Computed values

crystal; method; CBM of Si0.5Ge0.5 relative to Si0.09375Ge0.90625 [eV]; VBM of Si0.09375Ge0.90625 relative to Si0.5Ge0.5 [eV]; calculated energy gap of Si0.09375Ge0.90625 [eV]; calculated energy gap of Si0.5Ge0.5 [eV]
interface of Si1−xGex (x = 0.90625) with Si1−xGex (x = 0.5) on Si0.375Ge0.625(001); HSE06 + spin-orbit coupling; -0.280; 0.379; 0.802; 0.900